Simulation summary

At the HSE06 + spin-orbit coupling level, InAs/In0.8125Al0.1875As on InP(001) shows a conduction band offset of In0.8125Al0.1875As with respect to InAs of 0.272 eV, a valence band offset of InAs with respect to In0.8125Al0.1875As of 0.161 eV, a theoretical bandgap of InAs of 0.319 eV and a theoretical bandgap of In0.8125Al0.1875As of 0.751 eV. At the HSE06 + spin-orbit coupling level, the junction between ZnTe and In0.125Al0.875As0.125P0.0625Sb0.8125, coherently strained to (110)-oriented GaAs0.125Sb0.875 (remark: this method failed a lab check: barrier for electrons) shows a conduction band offset of In0.125Al0.875As0.125P0.0625Sb0.8125 with respect to ZnTe of -0.243 eV.